DFT results

According to r2SCAN+SOC, Ta3VC2P2 (P-3m1) has an electronic density of states near the Fermi level (within about 0.4 eV) of 0.358 states/eV per atom. At the HSE06+D3(BJ) level, C5H7N11O6 (P-1) (remark: doubtful: the cell isn't fully relaxed) shows an effective mass of electrons of 4.40 m_0. According to PET-OMat-S (machine-learned potential), Ti6CrWFe4 (I4/mmm) has a G_VRH of 77.32 GPa, an aggregate Young's modulus Y (VRH) of 201.3 GPa, an elastic tensor component C11 of 265.1 GPa, an elastic tensor component C12 of 139.5 GPa, an elastic tensor component C13 of 104.3 GPa and an elastic tensor component C33 of 298.5 GPa. At the SevenNet-0 (machine-learned potential) level, YCuGa (C2/m) shows a bulk elastic modulus of 73 GPa.